Computed values

In the lab, unstrained RuO2 (rutile, P42/mnm) shows a band gap of 0 eV (metallic, no gap). rutile ruthenia ((001) plane strained biaxially by -2.25%) was studied in HISS, where its calculated VBM–CBM gap equals 0.00 eV.